Calculated properties

TS2 for Si–Ge cleavage in Si(OH)F2-GeH3 (SiGe cluster model) by F⁻ in water (3 further explicit waters, etchant at 1 mol/L, associative path; at this point: Si-Ge breaks) was studied in B3LYP-D4/C-PCM, where its Si-Ge bond distance (bond to the leaving group) equals 3.349 Å and its magnitude of the imaginary wavenumber equals 87 cm-1.
V_O–N complex near the a-Al2O3/a-InGaZnO4 interface (1.4 Å into the amorphous Al2O3 from interface 2) was studied in HISS (remark: one site in one model; one charge is only metastable; the passivant doesn't stay bonded at the defect; includes a wider rearrangement of the stack; an unsure charge correction; the same calculation in HSE06 missed its lab check), where its (+4/+3) charge transition level above the a-InGaZnO4 VBM equals 3.69 eV.
Within DFT-PBEsol, the C_Al-derived rearranged defect in Al6Re (#63) (begun on the 8e Al site) (remark: not checked against measurements; a host atom left its site as it relaxed) is found to have a formation energy relative to the most stable C site in the extreme Al-rich limit, where a native defect has zero formation energy of 2.31 eV, a formation energy relative to the most stable C site in the extreme Re-rich limit, where a native defect has zero formation energy of 1.09 eV and a formation energy relative to the most stable C site, at the midpoint of the chemical potential range of 1.31 eV.
An O atom (neighbours Ga at 1.84 Å (which has 4 O), Ga at 1.89 Å (3 O), Zn at 2.05 Å (4 O); 2.44 Å from the defect) at an O vacancy (charge 0; the missing O was bonded to 2 Ga and 1 Zn; nearest metals Ga at 1.4 Å, Ga at 1.7 Å, Zn at 2.1 Å, Ga at 3.5 Å and Ga at 3.8 Å) in gallium zinc oxide (amorphous, 2 Ga per 1 Zn) was studied in HSE06 on r2SCAN geometries (remark: such values missed their lab check; a learned potential made the glass), where its C_Q(¹⁷O) equals -6.02 MHz and its EFG asymmetry parameter η equals 0.63.
Within PBEsol ΔSCF on r2SCAN+rVV10 geometries, a surface N atom (bonded to H and Si, and to Si of the adsorbate; accepting an H bond from N, donating an H bond to N; level with the adsorbate-free surface's top heavy atom) beside the adsorbed product of the step N-SiH2(NHtBu)* + NH2 → N-SiH(NH2)(NHtBu)* + H (earlier: SiH2(NHtBu)2 binds at N-H and loses NHtBu as tBuNH2) on NH2/NH-terminated β-Si3N4(0001) with 6.0 NH2 nm⁻² and 6.0 NH nm⁻² (coverage 0.67 per nm²) (remark: its lab check passed, but had no case like this; the product may have lower forms) is found to have an EB(N 1s) (adsorbate-free surface E_vac = 0, calibrated to one experimental line) of 401.28 eV and a N 1s core-level shift with respect to the substrate line of 0.73 eV.
A gain peak (mostly the antisymmetric deformation of CH3 bonded to N) in the infrared difference spectrum (after less before, reacting groups only, field normal to the surface, 20 cm-1 line width) of the step O-SiMe3* + SiH(NMe2)3 → O-SiH(NMe2)2* + SiMe3(NMe2) (earlier: SiMe3(NMe2) binds at O-H and loses NMe2 as HNMe2) on α-cristobalite SiO2(101) with 4.9 single silanols per nm² (1.6 nm² cell) was studied in r2SCAN+rVV10 (remark: such values missed their lab check in r2SCAN+rVV10; the product may have lower forms), where its wave number (harmonic) equals 1506 cm-1.
Within r2SCAN+rVV10//rev-vdW-DF2, the reaction N2H4* → NH2NH* + H* on Ir(111) precovered with 2.9 CH2CHCH2 per nm² (1.03 nm² cell) (remark: the same calculation in rev-vdW-DF2 missed its lab check on clean surfaces' barriers; the layer rearranges into a higher form than its reference, and a lower one may exist) is found to have an Ea of the reverse step, with the products adsorbed apart as the reference of 1.14 eV.
Within PBE0-D3(BJ)/SMD//B3LYP-D4, the reaction Si(OH)3-OH + F⁻ (Si–O cleavage, aq) (6 further explicit waters, etchant at 1 mol/L, associative path) (remark: this method missed its lab check) is found to have a ΔG‡ at 25 °C (maximum rise in G from the reactants or any prior minimum) of 67.1 kJ mol⁻¹ and a decadic logarithm of the Eyring–Polanyi rate per bond in s⁻¹ at 25 °C with etchant at 1 mol dm⁻³ of 1.0.